DFT results

We ran HISS on O-site N near the a-SiO<sub>2</sub>/a-InGaZnO<sub>4</sub> interface (1.3 Å into the amorphous InGaZnO4 from interface 1, at a site bonded to 1 Ga + 2 In, Fermi level at the VBM of amorphous InGaZnO4, against N2 molecules and O2 molecules) (remark: one site in one model; includes a wider rearrangement of the stack; a lower state of another sort isn't counted; not converged with the cell's size; an unsure charge correction; not checked against measurements) and found that its ΔH<sub>f</sub> (q = +5) is -7.50 eV.

When interstitial-type O defect near the boundary of non-crystalline Al<sub>2</sub>O<sub>3</sub> on non-crystalline In<sub>3</sub>GaZn<sub>2</sub>O<sub>8</sub> (3.4 Å into the amorphous In3GaZn2O8 from interface 2, bonded to 1 In + 1 O + 1 Zn at charge 0, bonded to 1 In + 2 Zn at charge -2, Fermi level at the VBM of amorphous In3GaZn2O8, against O2 molecules) is calculated with r2SCAN (remark: one site in one model; the defect moves or rebonds away from this site; not converged with the cell's size; its depth differs with its charge; not checked against measurements), the ΔH<sub>f</sub> (q = -2) is 1.54 eV.

We ran optB88-vdW//rev-vdW-DF2 on SiH<sub>3</sub> adsorbed on Ru(0001) precovered with 3.1 Me-amd per nm² (1.59 nm² cell, Me-amd: N,N'-dimethylacetamidinate) (remark: the same calculation in rev-vdW-DF2 missed its lab check on clean surfaces) and found that its energy of formation from SiH<sub>4</sub>(g) and H<sub>2</sub>(g) is -1.80 eV.

When MoBr<sub>2</sub> on Br-precovered Mo(110) (6.2 Br/nm²) (1.12 nm² cell) is calculated with RPBE//rev-vdW-DF2 (remark: the same calculation in rev-vdW-DF2 missed its lab check on clean surfaces), the formation energy (reference species: Mo(s), HBr(g), H<sub>2</sub>(g)) is -0.22 eV and the ΔE<sub>ads</sub> relative to the clean surface (positive = weaker adsorption) is 2.25 eV.

When Ni(CH<sub>3</sub>N(CH<sub>2</sub>)CH<sub>2</sub>CH<sub>2</sub>N(CH<sub>3</sub>)CH<sub>3</sub>)Cl<sub>2</sub> on Al-terminated NiAl(100) is calculated with r2SCAN+rVV10//rev-vdW-DF2 (remark: the same calculation in rev-vdW-DF2 missed its lab check), the E<sub>f</sub> [Ni(s)/CH<sub>4</sub>(g)/NH<sub>3</sub>(g)/HCl(g)/H<sub>2</sub>(g) references] is -0.11 eV.

When O interstitial in amorphous Ga-Zn-O (Ga:Zn = 1:2) (at a site where it rests at charge 0 as a peroxide ion, with O bonded to Ga at 1.94 Å, Ga at 1.94 Å, and O bonded to Zn at 2.05 Å, Zn at 2.06 Å, Fermi level at the conduction band minimum, against ½O2) is calculated with HSE06 (remark: a learned potential made the glass; not checked against measurements, and a related check on crystals missed; one site in one model; a lower form exists; includes a lasting rearrangement of the glass), the charged-state formation energy (q = -2) is -2.06 eV.

We ran RPBE//rev-vdW-DF2 on adsorbed CCCHC(CF)O on θ-CuAl<sub>2</sub>(101) with mixed Al/Cu termination (remark: the same calculation in rev-vdW-DF2 missed its lab check) and found that its ΔE<sub>form</sub> (ref. CH<sub>4</sub>(g), H<sub>2</sub>O(g), HF(g), H<sub>2</sub>(g)) is 10.03 eV.

When CH3C(CH3)NCCH2 adsorbed on Ni/Si-terminated NiSi(010) (axes b < a < c) is calculated with r2SCAN+rVV10//rev-vdW-DF2 (remark: the same calculation in rev-vdW-DF2 missed its lab check), the formation energy relative to CH<sub>4</sub>(g), NH<sub>3</sub>(g) and H<sub>2</sub>(g) is 4.18 eV.

When Al(C<sub>2</sub>H<sub>5</sub>)(CH<sub>3</sub>)/D0_23-ZrAl<sub>3</sub>(110) (Al-terminated) is calculated with rev-vdW-DF2 (remark: this method missed its lab check; some starts fell apart, so it may be short-lived), the formation energy (reference species: Al(s), CH<sub>4</sub>(g), H<sub>2</sub>(g)) is 1.29 eV.

When SiF2CH3 adsorbed on Si-terminated ZrSi2(021) (axes c < a < b) is calculated with optB88-vdW//rev-vdW-DF2 (remark: the same calculation in rev-vdW-DF2 missed its lab check), the ΔE<sub>form</sub> (ref. CH<sub>4</sub>(g), SiH<sub>4</sub>(g), HF(g), H<sub>2</sub>(g)) is -3.49 eV.

We ran optB88-vdW//rev-vdW-DF2 on adsorbed CHCHCCH(O)CH<sub>2</sub>CHCC on Rh(100) (remark: the same calculation in rev-vdW-DF2 missed its lab check) and found that its formation energy relative to CH<sub>4</sub>(g), H<sub>2</sub>O(g) and H<sub>2</sub>(g) is 7.82 eV.

When Si-terminated hexagonal MoSi<sub>2</sub>(10-11) with adsorbed MoBr is calculated with rev-vdW-DF2 (remark: this method missed its lab check), the formation energy (reference species: Mo(s), HBr(g), H<sub>2</sub>(g)) is -1.11 eV.

We ran RPBE//rev-vdW-DF2 on CH<sub>2</sub>N(CH<sub>2</sub>)CH<sub>2</sub> on the Al/Cu-terminated η2-CuAl(001) surface, with a the longest and b the shortest cell axis (remark: the same calculation in rev-vdW-DF2 missed its lab check) and found that its formation energy relative to CH<sub>4</sub>(g), NH<sub>3</sub>(g) and H<sub>2</sub>(g) is 4.03 eV.

We ran r2SCAN on interstitial H near the interface of ZrO2/SiO2 on Si(001) (2.4 Å into the amorphous ZrO2 from interface 2, the first interface of SiO2 with ZrO2, bonded to 1 O at charge +1, bonded to 2 Zr at charge -1, Fermi level at the VBM of Si, against H2 molecules) (remark: one site in one model; the H stays a proton, with its electrons on the stack's own atoms; not checked against measurements) and found that its ΔH<sub>f</sub> (q = 0) is 0.67 eV.

When SiH<sub>3</sub> on the Si-terminated (111) surface of NiSi<sub>2</sub> precovered with 9.5 Cl/nm² (1.15 nm² cell) is calculated with RPBE//rev-vdW-DF2 (remark: the same calculation in rev-vdW-DF2 missed its lab check on clean surfaces; the surface itself rearranges; the layer rearranges into a higher form than its reference, and a lower one may exist), the energy of formation from SiH<sub>4</sub>(g) and H<sub>2</sub>(g) is 1.46 eV and the ΔE<sub>ads</sub> relative to the clean surface (positive = weaker adsorption) is 1.75 eV.

When PF2 adsorbed on Co/Si-terminated CoSi2(110) is calculated with RPBE//rev-vdW-DF2 (remark: the same calculation in rev-vdW-DF2 missed its lab check), the formation energy relative to HF(g), PH<sub>3</sub>(g) and H<sub>2</sub>(g) is -0.90 eV.

We ran HSE06 on an H interstitial near the HfO<sub>2</sub>/GaAs(110) interface (6.2 Å into the GaAs from interface 2, the lower (110) face of GaAs against HfO2, bonded to 1 As + 1 Ga at charge +1, bonded to 1 Ga at charge -1, Fermi level at the VBM of GaAs, against H2 molecules) (remark: one site in one model; its depth differs with its charge; not checked against measurements) and found that its ΔH<sub>f</sub> (q = +1) is 0.79 eV.

When interstitial O near SiO<sub>2</sub>-covered polar faces of Al<sub>0.25</sub>Ga<sub>0.75</sub>N (0.5 Å into the amorphous SiO2 from interface 2, the N face, (000-1), of Al0.25Ga0.75N against SiO2, bonded to 1 Ga + 1 Si at charge +2, bonded to 1 Ga + 1 Si at charge -2, Fermi level at the VBM of Al0.25Ga0.75N, against O2 molecules) is calculated with r2SCAN (remark: one site in one model; includes a wider rearrangement of the stack; an unsure charge correction; its depth differs with its charge; not checked against measurements), the ΔH<sub>f</sub> (q = -2) is 3.23 eV.

When V_Ge near the GeO<sub>2</sub>/Ge(001) interface (5.1 Å into the Ge from interface 1, at a site bonded to 4 Ge, Fermi level at the VBM of Ge, against Ge) is calculated with r2SCAN (remark: one site in one model; a nearby site is lower; a lower state of another sort isn't counted; not checked against measurements), the ΔH<sub>f</sub> (q = -4) is 3.99 eV.

We ran r2SCAN on interstitial N near the interface of HfO2/SiO2 on Si(001) (model 2) (0.3 Å into the amorphous SiO2 from interface 3, the second interface of SiO2 with HfO2, bonded to 1 Hf + 1 O + 1 Si at charge 0, bonded to 1 O + 2 Si at charge -1, Fermi level at the VBM of Si, against N2 molecules) (remark: one site in one model; not checked against measurements) and found that its ΔH<sub>f</sub> (q = 0) is 3.22 eV.

We ran rev-vdW-DF2 on adsorbed CHCCHCHC on Pt(111) (remark: this method missed its lab check) and found that its energy of formation from CH<sub>4</sub>(g) and H<sub>2</sub>(g) is 5.33 eV.

We ran RPBE//rev-vdW-DF2 on SiH<sub>3</sub>SiH<sub>2</sub> on Ni-terminated δ-Ni<sub>2</sub>Si(100) (b < a < c setting) with 2.9 CH<sub>2</sub>CHCH<sub>2</sub> nm⁻² preadsorbed (1.05 nm² cell) (remark: the same calculation in rev-vdW-DF2 missed its lab check on clean surfaces; the layer rearranges into a higher form than its reference, and a lower one may exist; an adsorbate has partly split) and found that its energy of formation from SiH<sub>4</sub>(g) and H<sub>2</sub>(g) is -0.47 eV.

We ran r2SCAN on Hf-site Zn near the a-HfO<sub>2</sub>/a-InGaZn<sub>4</sub>O<sub>7</sub> interface (1.9 Å into the amorphous HfO2 from interface 2, at a site bonded to 8 O, Fermi level at the VBM of amorphous InGaZn4O7, against hcp Zn and hcp Hf) (remark: one site in one model; not converged with the cell's size; not checked against measurements) and found that its ΔH<sub>f</sub> (q = 0) is 8.72 eV.

We ran rev-vdW-DF2 on AlCpCl adsorbed on Al/Ru-terminated RuAl(110) (remark: this method missed its lab check; an adsorbate's ring lies on the surface, and has nearly left its metal; some starts fell apart, so it may be short-lived) and found that its ΔE<sub>f</sub> [Al(s), CH<sub>4</sub>(g), HCl(g), H<sub>2</sub>(g) reference] is 1.91 eV.

We ran optB88-vdW//rev-vdW-DF2 on CH<sub>3</sub>CHOH adsorbed on Ir(111) with a precoverage of 2.9 CH<sub>2</sub>CHCH<sub>2</sub> nm⁻² (1.03 nm² cell) (remark: the same calculation in rev-vdW-DF2 missed its lab check on clean surfaces) and found that its formation energy relative to CH<sub>4</sub>(g), H<sub>2</sub>O(g) and H<sub>2</sub>(g) is 1.40 eV and its ΔE<sub>ads</sub> relative to the clean surface (positive = weaker adsorption) is 0.29 eV.

When H_i in the interfacial region of Si<sub>2</sub>N<sub>2</sub>O on Si(001) (5.6 Å into the Si from interface 1, bonded to 2 Si at charge +1, bonded to 1 Si at charge -1, Fermi level at the VBM of Si, against H2 molecules) is calculated with HSE06 (remark: one site in one model; not checked against measurements), the ΔH<sub>f</sub> (q = +1) is 0.80 eV and the ΔH<sub>f</sub> (q = 0) is 1.75 eV.

When surface-bound HCO on aluminum-terminated Ni<sub>2</sub>Al<sub>3</sub>(10-11) is calculated with r2SCAN+rVV10//rev-vdW-DF2 (remark: the same calculation in rev-vdW-DF2 missed its lab check), the formation energy relative to CH<sub>4</sub>(g), H<sub>2</sub>O(g) and H<sub>2</sub>(g) is -0.06 eV.

When interstitial-type O defect near the boundary of non-crystalline Hf<sub>0.5</sub>Zr<sub>0.5</sub>O<sub>2</sub> on non-crystalline SiO<sub>2</sub> (5.8 Å into the amorphous Hf0.5Zr0.5O2 from interface 2, bonded to 2 O at charge +2, bonded to 1 Hf + 2 Zr at charge -2, Fermi level at the VBM of amorphous Hf0.5Zr0.5O2, against O2 molecules) is calculated with HISS (remark: one site in one model; the defect moves or rebonds away from this site; not converged with the cell's size; its depth differs with its charge; not checked against measurements), the ΔH<sub>f</sub> (q = -2) is 5.62 eV.

We ran r2SCAN+rVV10//rev-vdW-DF2 on Hf(cyclo[CCHCHCHCH])(NH)Cl adsorbed on Hf/N-terminated HfN(100) (remark: the same calculation in rev-vdW-DF2 missed its lab check) and found that its E<sub>f</sub> [Hf(s)/CH<sub>4</sub>(g)/HCl(g)/NH<sub>3</sub>(g)/H<sub>2</sub>(g) references] is 0.28 eV.

We ran r2SCAN on V_Si near the Si<sub>3</sub>N<sub>4</sub>/Si(111) interface (3.7 Å into the Si from interface 1, at a site bonded to 4 Si, Fermi level at the VBM of Si, against Si) (remark: one site in one model; the defect moves or rebonds away from this site; not checked against measurements) and found that its ΔH<sub>f</sub> (q = +1) is 2.56 eV, its ΔH<sub>f</sub> (q = 0) is 1.67 eV, its ΔH<sub>f</sub> (q = -1) is 2.33 eV and its ΔH<sub>f</sub> (q = -2) is 3.50 eV.

When interstitial-type O defect near the boundary of non-crystalline Al<sub>2</sub>O<sub>3</sub> on non-crystalline SiO<sub>2</sub> (3.4 Å into the amorphous Al2O3 from interface 1, bonded to 1 O + 1 Si at charge +1, bonded to 2 Si at charge -2, Fermi level at the VBM of amorphous Al2O3, against O2 molecules) is calculated with r2SCAN (remark: one site in one model; the defect moves or rebonds away from this site; not checked against measurements), the ΔH<sub>f</sub> (q = 0) is 0.96 eV.

When H interstitial in amorphous In-La-O (In:La = 5:1) (mean over sites, Fermi level at the conduction band minimum, against ½H2) is calculated with r2SCAN (remark: a learned potential made the glass; not checked against measurements; some of its traps are shallow in r2SCAN, and may ionise in a larger cell), the charged-state formation energy (q = -1) is 0.72 eV.